Task: estimate the PET-MAD-S 1.6 (machine-learned potential) result for SrAuZnAs$_{2}$ (I$\bar{4}$m2, no. 119) (remark: without LO-TO splitting).
Answer: highest-frequency Γ mode without LO–TO splitting 159 cm^-1

Q: What does SevenNet-l3i5+D3(BJ) (machine-learned potential) give for Ag$_{4}$SF$_{2}$ (I4/mmm, no. 139) (remark: without LO-TO splitting)?
A: The highest-frequency Γ mode without LO–TO splitting is 359 cm^-1.

Q: What does PET-OMat-S (machine-learned potential) give for Li$_{2}$InGaSSe$_{3}$ (P1, no. 1) (remark: without LO-TO splitting)?
A: The highest-frequency Γ mode without LO–TO splitting is 353 cm^-1.

Q: What does N12 give for ScHfP$_{2}$ (R$\bar{3}$m, no. 166) (remark: without LO-TO splitting)?
A: The highest-frequency Γ mode without LO–TO splitting is 373 cm^-1.

Q: What does DFT (r2SCAN) give for Co$_{4}$AgAl$_{5}$ (P4/mmm, no. 123) (remark: without LO-TO splitting)?
A: The highest-frequency Γ mode without LO–TO splitting is 426 cm^-1.

Task: estimate the SevenNet-l3i5 (machine-learned potential) result for MoPt$_{7}$ (P$\bar{6}$m2, no. 187) (remark: without LO-TO splitting).
Answer: highest-frequency Γ mode without LO–TO splitting 174 cm^-1

Q: What does PET-OMat-S (machine-learned potential) give for Sr2La2CuW2O12 (R-3m) (remark: without LO-TO splitting)?
A: The highest-frequency Γ mode without LO–TO splitting is 817 cm^-1.

Task: estimate the PET-MAD-S 1.6 (machine-learned potential) result for SnGe$_{4}$SeTe$_{4}$ (I4/mmm, no. 139) (remark: without LO-TO splitting).
Answer: highest-frequency Γ mode without LO–TO splitting 138 cm^-1

Task: estimate the PET-OMat-S (machine-learned potential) result for AgCu2GaSe4 (I-42m) (remark: without LO-TO splitting).
Answer: highest-frequency Γ mode without LO–TO splitting 227 cm^-1

Q: What does PET-OMAD-S (machine-learned potential) give for LiAlSiS$_{4}$ (I$\bar{4}$, no. 82) (remark: without LO-TO splitting)?
A: The highest-frequency Γ mode without LO–TO splitting is 524 cm^-1.

Q: What does PET-OMat-S (machine-learned potential) give for AlIn$_{4}$Sb$_{3}$As$_{2}$ (R3m, no. 160) (remark: without LO-TO splitting)?
A: The highest-frequency Γ mode without LO–TO splitting is 335 cm^-1.

Task: estimate the DFT-PBEsol result for Ba2ScTaO6 (P4/mmm) (-1.5% uniaxial strain along [001]) (remark: without LO-TO splitting).
Answer: highest-frequency Γ mode without LO–TO splitting 790 cm^-1

Q: What does DFT-PBEsol give for Ba$_{2}$MnTeO$_{6}$ (P4/mmm, no. 123) (remark: without LO-TO splitting)?
A: The highest-frequency Γ mode without LO–TO splitting is 443 cm^-1.

Q: What does HSE12s give for NbRuFeIn (F$\bar{4}$3m, no. 216) (remark: without LO-TO splitting)?
A: The highest-frequency Γ mode without LO–TO splitting is 255 cm^-1.

Task: estimate the SevenNet-l3i5 (machine-learned potential) result for Mg$_{2}$CuAl (P6$_{3}$/mmc, no. 194) (remark: without LO-TO splitting).
Answer: highest-frequency Γ mode without LO–TO splitting 302 cm^-1

Task: estimate the rVV10 result for CH$_{4}$N$_{2}$O (P2$_{1}$2$_{1}$2, no. 18) (at 0.5 GPa) (remark: without LO-TO splitting).
Answer: highest-frequency Γ mode without LO–TO splitting 3478 cm^-1

Task: estimate the MACE-MPA-0 (machine-learned potential) result for Ti$_{2}$CrMo (P4/mmm, no. 123) (remark: without LO-TO splitting).
Answer: highest-frequency Γ mode without LO–TO splitting 227 cm^-1

Task: estimate the hybrid DFT (HSE06) result for LiLaS$_{2}$ (R$\bar{3}$m, no. 166) (remark: without LO-TO splitting).
Answer: highest-frequency Γ mode without LO–TO splitting 275 cm^-1

Q: What does MACE-MPA-0 (machine-learned potential) give for Sc$_{4}$BiS$_{3}$ (Pmmm, no. 47) (remark: without LO-TO splitting)?
A: The highest-frequency Γ mode without LO–TO splitting is 362 cm^-1.

Q: What does SevenNet-0 (machine-learned potential) give for Co$_{3}$PO$_{7}$ (R3m, no. 160) (remark: not the ground state; without LO-TO splitting)?
A: The highest-frequency Γ mode without LO–TO splitting is 885 cm^-1.

Q: What does PET-OMAD-S (machine-learned potential) give for Ag6AsPTe8 (Pm) (remark: without LO-TO splitting)?
A: The highest-frequency Γ mode without LO–TO splitting is 302 cm^-1.

Q: What does PET-OMat-S+D3(BJ) (machine-learned potential) give for MgCuGaTe$_{3}$ (Cm, no. 8) (remark: without LO-TO splitting)?
A: The highest-frequency Γ mode without LO–TO splitting is 273 cm^-1.

Task: estimate the DFT-PBEsol result for Yb$_{2}$CN$_{2}$Cl$_{2}$ (C2/m, no. 12) (remark: without LO-TO splitting).
Answer: highest-frequency Γ mode without LO–TO splitting 2077 cm^-1

Q: What does DFT-PBEsol give for Au$_{3}$Cd$_{4}$ (I4/mmm, no. 139) (remark: without LO-TO splitting)?
A: The highest-frequency Γ mode without LO–TO splitting is 150 cm^-1.

Task: estimate the PET-OMAD-S (machine-learned potential) result for SrAsP (Pna21) (remark: without LO-TO splitting).
Answer: highest-frequency Γ mode without LO–TO splitting 348 cm^-1

Task: estimate the MEAM (force field) result for Mn$_{3}$Fe$_{4}$ (I4/mmm, no. 139) (remark: without LO-TO splitting).
Answer: highest-frequency Γ mode without LO–TO splitting 260 cm^-1

Task: estimate the PET-OMat-S (machine-learned potential) result for Cd$_{6}$ZnS$_{2}$Se$_{5}$ (R3m, no. 160) (remark: without LO-TO splitting).
Answer: highest-frequency Γ mode without LO–TO splitting 268 cm^-1

Q: What does MACE-MPA-0 (machine-learned potential) give for LiSr$_{2}$CuO$_{4}$ (P4/mmm, no. 123) (remark: without LO-TO splitting)?
A: The highest-frequency Γ mode without LO–TO splitting is 549 cm^-1.

Task: estimate the SevenNet-0 (machine-learned potential) result for SrHOBr (P63mc) (remark: without LO-TO splitting).
Answer: highest-frequency Γ mode without LO–TO splitting 3642 cm^-1

Q: What does MACE-MPA-0 (machine-learned potential) give for CaTiPb$_{2}$O$_{6}$ (P4mm, no. 99) (remark: without LO-TO splitting)?
A: The highest-frequency Γ mode without LO–TO splitting is 824 cm^-1.

Task: estimate the MACE-MPA-0 (machine-learned potential) result for LaAlTiO$_{5}$ (C2/c, no. 15) (remark: without LO-TO splitting).
Answer: highest-frequency Γ mode without LO–TO splitting 781 cm^-1

Q: What does PET-MAD-S 1.6 (machine-learned potential) give for Sc2PtCu2 (I4/mmm) (remark: without LO-TO splitting)?
A: The highest-frequency Γ mode without LO–TO splitting is 269 cm^-1.